0.781 at.% Ga-substituted Ge (Fd-3m, impurity density 3.4×10²⁰ cm⁻³), neutral dopants arranged periodically, fixed undoped r2SCAN cell, without spin-orbit interaction, E_c evaluated at L | TASK on r2SCAN geometries (remark: not checked against measurements) | hole Fermi energy measured down from the top of the valence band 0.233 eV | CBM position above E_F 0.994 eV
0.463 at.% In-substituted Ge (Fd-3m, impurity density 2.0×10²⁰ cm⁻³), neutral dopants arranged periodically, fixed undoped r2SCAN cell, without spin-orbit interaction, E_c evaluated at L | LAK on r2SCAN geometries (remark: not checked against measurements) | Fermi level depth below the valence band maximum (undoped host, rigid-band approximation, same hole concentration) 0.150 eV | N(E_F) of the undoped host with rigid bands at the same hole concentration 2.1e+21 per eV per cm³